Q: What does r2SCAN meta-GGA give for Na$_{3}$ZrF$_{7}$ (Cm) (spin-unpolarized)?
A: The ΔH$_{f}$ is -3.53 eV per atom.